With DFT-r2SCAN, we obtain for YNiBi2 in P4/nmm an unscreened intraband plasma energy of 4.44 eV, an unscreened plasma energy (minimum over polarisation directions) of 2.77 eV, a lowest plasmon frequency of 14.77 eV, an absorptance averaged over the solar spectrum in the opaque limit of 39 %, a daylight transmittance of a 10 nm film of 28 % and a spectral width of the hyperbolic regime of 0.00 eV. Calculations on Ti₄CuInC₂ in P6̄m2 with DFT-r2SCAN yield an unscreened intraband plasma energy of 3.31 eV, an unscreened plasma energy (minimum over polarisation directions) of 1.57 eV, a lowest plasmon frequency of 15.39 eV, an absorptance averaged over the solar spectrum in the opaque limit of 48 %, a daylight transmittance of a 10 nm film of 28 % and a spectral width of the hyperbolic regime of 0.00 eV. With DFT-r2SCAN, we obtain for Ti₂CrRu in P4/mmm an unscreened intraband plasma energy of 4.95 eV, an unscreened plasma energy (minimum over polarisation directions) of 4.77 eV, a lowest plasmon frequency of 10.15 eV, an absorptance averaged over the solar spectrum in the opaque limit of 44 %, a daylight transmittance of a 10 nm film of 16 % and a spectral width of the hyperbolic regime of 0.00 eV. Calculations on Ca₂AgIn in Pmma with DFT-r2SCAN yield an unscreened intraband plasma energy of 5.43 eV, an unscreened plasma energy (minimum over polarisation directions) of 5.23 eV, a lowest plasmon frequency of 10.58 eV, a localized surface plasmon resonance quality factor −ε1/ε2 at 633 nm of 0.86, an absorptance averaged over the solar spectrum in the opaque limit of 32 % and a daylight transmittance of a 10 nm film of 44 %.